First-principles data

optB86b-vdW predicts that NaSnTa2S4 (R-3m) has a formation energy of -1.11 eV/atom.
r2SCAN+rVV10 predicts that PtSnSe (Pmn2₁, orthorhombic) has a volume of 21.6 Å³/atom.
r2SCAN+rVV10 predicts that KGaBr4 (Ama2) has a density of 3.46 g/cm³, an energy above competing phases of 5 meV/atom and a cohesive energy of 2.99 eV/atom.
a constant relaxation time in r2SCAN with spin-orbit coupling gives LiBiTe₂ (R3̄m, rhombohedral) (temperature: 300, doping: 20) a Seebeck coefficient with 10²⁰ electrons per cm³ at 300 K from the bands alone of -70 μV/K and a Seebeck coefficient with 10²⁰ holes per cm³ at 300 K from the bands alone of 207 μV/K.